formula  system  functional  remark  WF [eV]
TaWS4  sheet, +1.5% uniaxial strain in its plane, at right angles to a shortest lattice vector  DFT (PBEsol)  -  5.89
WTiSe3Te  sheet, +0.75% biaxial strain in its plane  revPBE  doubtful  5.35
ZrSeTe  freestanding sheet, in-plane uniaxial ε = -2%, ⊥ shortest lattice translation  DFT (r2SCAN)  -  4.93
VWS2Te2  freestanding sheet  DFT (r2SCAN)  doubtful  4.64
GaAs  sheet  PBE+D3  doubtful  5.26
NbSeTe  sheet, on the lattice of ReSeTe  DFT (PBE)  -  4.84
Nb2CO2  sheet, +2% biaxial strain in its plane  DFT (r2SCAN)  -  5.62
Cu2Ga2SeSTe2  sheet  DFT (PBEsol)  doubtful  4.56
FeNiPBr  freestanding sheet, in-plane uniaxial ε = +0.8%, ⊥ shortest lattice translation  DFT (r2SCAN)  doubtful  4.87
HfPtSe10  sheet  hybrid DFT (HSE06)  doubtful: this k-mesh is coarse for a metal  5.54
hafnium molybdenum telluride HfMoTe4  freestanding sheet, with the lattice vectors of TiMoTe4  DFT (PBE)  doubtful  5.05
Nb2InScS4Se4  freestanding sheet, biaxial strain ε∥ = +2%  DFT (PBE)  -  5.49
ordered ReS1.5Se0.5  freestanding sheet  PBEsol+SOC  doubtful  4.37
PtHfS2Te2  freestanding sheet, uniaxial ε = +1.5% along the shortest lattice translation  DFT (PBEsol)  -  4.67
niobium molybdenum telluride NbMoTe4  freestanding sheet  DFT (PBE)  -  4.81
GeSc2Se2Te2  sheet  DFT (r2SCAN)  doubtful  5.81
TiSe2  sheet, on the lattice of TiS2  DFT (PBEsol)  -  5.58
WTaS3Se  freestanding sheet, in-plane uniaxial ε = -2%, ⊥ shortest lattice translation  r2SCAN+rVV10  doubtful  5.75
rhenium molybdenum selenide ReMoSe4  freestanding sheet  DFT (PBE)  -  4.21
molybdenum selenide MoSe2  freestanding sheet  WC  -  5.07
TaMoS4  sheet, +4.5% biaxial strain in its plane  DFT (PBEsol)  -  6.14
zirconium tin selenide ZrSnSe4  freestanding sheet  PW91  -  6.11
TiSTe  sheet, +2% biaxial strain in its plane  PBE+SOC  -  4.98
TiSnSe4  sheet, +0.8% biaxial strain in its plane  DFT (PBE)  -  5.75
vanadium selenide VSe2  freestanding sheet  DFT (PBEsol)  -  5.04
cerium lanthanum telluride CeLaTe6  freestanding sheet, biaxial strain ε∥ = +1%  DFT (PBEsol)  -  4.82
Sc2C2IBr  freestanding sheet  DFT (PBEsol)  doubtful  4.86
NbSSe  freestanding sheet  DFT (PBE)  doubtful  5.73
manganese iron telluride MnFeTe2  freestanding sheet, in-plane uniaxial ε = +1%, ⊥ shortest lattice translation  DFT (PBEsol)  -  4.39
tantalum molybdenum selenide TaMoSe4  freestanding sheet, with the lattice vectors of TaMoS4  DFT (PBEsol)  -  5.42
NiO  sheet, +0.75% biaxial strain in its plane  DFT (r2SCAN)  -  4.87
tantalum sulfide TaS2  freestanding sheet, biaxial strain ε∥ = +0.75%  DFT (r2SCAN)  -  5.15